Simulation summary

1. InSeCl (space group P21/c): r2SCAN+rVV10 distance between the nearest indium and selenium atoms 2.61 angstrom, distance between the nearest indium and chlorine atoms 2.66 angstrom
2. GdKSiTe4 (space group P21): r2SCAN+rVV10 distance between the nearest silicon and tellurium atoms 2.48 angstrom, distance between the nearest gadolinium and tellurium atoms 3.14 angstrom, distance between the nearest potassium and tellurium atoms 3.54 angstrom
3. AgTl2ICl6 (space group C2/m): r2SCAN+rVV10 distance between the nearest silver and chlorine atoms 2.42 angstrom, distance between the nearest iodine and chlorine atoms 2.54 angstrom, distance between the nearest thallium and chlorine atoms 3.02 angstrom
4. OsSr2O6 (space group P21/c): r²SCAN distance between the nearest osmium and oxygen atoms 1.83 angstrom, distance between the nearest strontium and oxygen atoms 2.48 angstrom
5. Sr3Pd2Ga4 (space group C2/m): r²SCAN distance between the nearest palladium and gallium atoms 2.51 angstrom, nearest-neighbour spacing d(Ga–Ga) 2.53 angstrom, distance between the nearest strontium and palladium atoms 3.33 angstrom, distance between the nearest strontium and gallium atoms 3.34 angstrom
6. VOF3 (space group Cm): r2SCAN+rVV10 distance between the nearest vanadium and oxygen atoms 1.56 angstrom, distance between the nearest vanadium and fluorine atoms 1.73 angstrom
7. Pd2Sc2La (space group I4/mmm): r²SCAN nearest-neighbour spacing d(Pd–Pd) 2.72 angstrom, distance between the nearest scandium and palladium atoms 2.72 angstrom, distance between the nearest lanthanum and palladium atoms 3.43 angstrom
8. GaNb5Ta2 (space group I4/mmm): r²SCAN distance between the nearest tantalum and niobium atoms 2.83 angstrom, distance between the nearest niobium and gallium atoms 2.85 angstrom, nearest-neighbour spacing d(Nb–Nb) 2.85 angstrom
9. Ag8TeSe2 (space group Cm): r²SCAN distance between the nearest silver and selenium atoms 2.65 angstrom, nearest-neighbour spacing d(Ag–Ag) 2.78 angstrom, distance between the nearest silver and tellurium atoms 2.92 angstrom
10. Rb3B12H12Cl (space group R-3m): r²SCAN distance between the nearest boron and hydrogen atoms 1.19 angstrom, distance between the nearest rubidium and hydrogen atoms 2.94 angstrom, distance between the nearest hydrogen and chlorine atoms 3.26 angstrom
11. Ni2Co (space group C2/m): r²SCAN nearest-neighbour spacing d(Ni–Ni) 2.44 angstrom, nearest-neighbour spacing d(Co–Co) 2.45 angstrom, distance between the nearest cobalt and nickel atoms 2.45 angstrom
12. SnPb2S2Cl2 (space group C2/m): r2SCAN+rVV10 distance between the nearest lead and sulfur atoms 2.74 angstrom, distance between the nearest tin and sulfur atoms 2.83 angstrom, distance between the nearest tin and chlorine atoms 2.86 angstrom
13. BiPm2Cs3S6 (space group C2/m): r2SCAN+rVV10 distance between the nearest promethium and sulfur atoms 2.84 angstrom, distance between the nearest bismuth and sulfur atoms 2.85 angstrom, distance between the nearest cesium and sulfur atoms 3.47 angstrom
14. NpYCl6 (space group C2): r2SCAN+rVV10 distance between the nearest yttrium and chlorine atoms 2.64 angstrom, distance between the nearest neptunium and chlorine atoms 2.74 angstrom
15. LiRb2Cl3 (space group Cmcm): r2SCAN+rVV10 distance between the nearest lithium and chlorine atoms 2.35 angstrom, distance between the nearest rubidium and chlorine atoms 3.26 angstrom
16. Hf4CoSi (space group P4/mcc): r²SCAN nearest-neighbour spacing d(Co–Co) 2.64 angstrom, nearest-neighbour spacing d(Si–Si) 2.64 angstrom, distance between the nearest hafnium and cobalt atoms 2.68 angstrom
17. Ba3Zn3Si2 (space group Cmcm): r²SCAN distance between the nearest zinc and silicon atoms 2.50 angstrom, distance between the nearest barium and zinc atoms 3.28 angstrom, distance between the nearest barium and silicon atoms 3.39 angstrom
18. Ni6Y2SiB (space group R-3m): r²SCAN distance between the nearest nickel and boron atoms 1.92 angstrom, distance between the nearest nickel and silicon atoms 2.32 angstrom, distance between the nearest yttrium and nickel atoms 2.83 angstrom
19. PbNa3F6 (space group R3): r²SCAN distance between the nearest sodium and fluorine atoms 2.25 angstrom, distance between the nearest lead and fluorine atoms 2.25 angstrom
20. Ag2SeF6 (space group C2/m): r²SCAN distance between the nearest selenium and fluorine atoms 1.94 angstrom, distance between the nearest silver and fluorine atoms 2.42 angstrom
21. Pu3NaK4O8 (space group R-3m): r²SCAN distance between the nearest plutonium and oxygen atoms 2.27 angstrom, distance between the nearest sodium and oxygen atoms 2.50 angstrom, distance between the nearest potassium and oxygen atoms 2.68 angstrom
22. PuRhHgO6 (space group P-31c): r²SCAN distance between the nearest rhodium and oxygen atoms 2.01 angstrom, distance between the nearest plutonium and oxygen atoms 2.03 angstrom, distance between the nearest mercury and oxygen atoms 2.34 angstrom
23. NdPdCd2 (space group Cmcm): r²SCAN distance between the nearest palladium and cadmium atoms 2.83 angstrom, distance between the nearest neodymium and palladium atoms 2.89 angstrom
24. Rb2H2Te (space group C2/c): r2SCAN+rVV10 nearest-neighbour spacing d(H–H) 0.75 angstrom, distance between the nearest rubidium and hydrogen atoms 3.44 angstrom, distance between the nearest rubidium and tellurium atoms 3.64 angstrom